{"formula": "paired Al_Zr and V_O at the 180° DW on (010) in o-ZrO2 (Pca2_1)", "case": "Pbca-like wall with tetragonal mode reversed and polar layers in registry, q = +1, defect pair at (0, 0, 0) and (0.25, -0.25, -0.25) in the nonpolar parent cell, 3-fold coordinated O site, one pair per 54 Å² of wall", "xc": "PBEsol on r²SCAN+rVV10 geometries", "remark": "not checked against measurements; the defect partly reverses its neighbours; uncorrected for its images' field, which can attract the wall", "domain-wall binding energy of the defect (positive = bound) [eV]": -0.004, "abs(ΔE) between the two domains [eV]": 0.471}
{"formula": "Si substituting for Al at the 180° domain wall on (10-10) in wurtzite AlN", "case": "IDB* (zigzag), biaxial (0001) strain of +4%, defect charge state +1, areal density on the wall 1/(94 Å²)", "xc": "r²SCAN+rVV10", "remark": "not checked against measurements; uncorrected for its images' field, which can attract the wall", "domain-wall binding energy of the defect (positive = bound) [eV]": 0.064, "abs(ΔE) between the two domains [eV]": 0.000}